Calculated properties

(001)-oriented body-centered cubic Nb surface, 4.9 Å film by DFT-PBEsol => avg. NN distance rNN 2.716 Å, distance between the top and bottom atomic planes of the slab 2.850 Å, shortest interatomic distance d_min 2.716 Å